Calculated properties

| Formula | Symmetry | System | Method | Remark | Result |
|---|---|---|---|---|---|
| Ba3InN | P4/mbm, no. 127 | neutral vacant nitrogen site | r²SCAN | - | ΔM_tot per vacancy 0.00 μB |
| Sb8Se3 | R-3m, no. 166 | - | r2SCAN+D4 | - | cell volume per atom 29.4 Å^3/atom |
| Sr3Ge2O7 | P-1 | (101) surface | r2SCAN+rVV10 | - | specific surface energy 0.64 J m⁻² |
| ZrCoGa | P-62m, no. 189 | (11-21) surface plane | r²SCAN | on the ZrCo side of (11−21), with the saddle 0.25 eV below the gas | r2SCAN activation energy for H2 dissociation from the gas phase 0 eV |
| Cu2GeTeS2 | Cmc2_1, no. 36 | (110) surface plane | r²SCAN | may be polar | specific surface energy 0.41 J m⁻² |
| YCu2Ga3 | P6/mmm | - | r2SCAN+rVV10 | - | heat of formation -0.44 eV atom⁻¹ |
| Ta2WRe | Fm-3m | (211) surface | r²SCAN | - | specific surface energy 3.60 J m⁻² |
| WO3 | Pbcm, no. 57 | arsenic atom occupying a tungsten lattice site | the study of a defect (r2SCAN, along one configuration coordinate) | - | defect luminescence FWHM at 300 K 0.72 eV; total Huang-Rhys (HR) factor of the defect centre 22.1 |
| Ca3Cr2Ti3O12 | Ia-3d, no. 230 | - | r2SCAN+U | - | shear modulus μ 69 GPa; Young modulus 177 GPa |
| SrB4O7 | Pmn2_1, no. 31 | neutral vacant oxygen site, under oxygen-rich conditions | r²SCAN | - | defect formation enthalpy ΔHf 6.30 eV |
| PtAuAsS2 | Cmc2_1, no. 36 | - | r²SCAN | - | shear modulus μ 35 GPa; Young modulus 92 GPa |
| Pt2CuB | Cmcm, no. 63 | - | r²SCAN | - | degree of elongation of the equilibrium particle shape 1.25; flatness of the Wulff construction 1.1; area fraction of the dominant facet family in the Wulff shape 38 %; area-weighted mean surface energy from the Wulff construction 1.539 J m⁻²; formation energy at a particle size of 5 nm -0.101 eV atom⁻¹; sphericity of the equilibrium crystal shape 0.93 |